Simulation summary

Task: estimate the DFT-PBEsol result for a rhombohedral La2BiS(10-10) slab (R-3m) (t_film = 7.6 Å).
Answer: calculated electronic band gap 0.00 eV

Q: What does r2SCAN+D3(BJ) give for a 2D form of monoclinic NaTaOCl4 (C2/m) (1-layer)?
A: The cleavage energy is 0.21 J/m^2.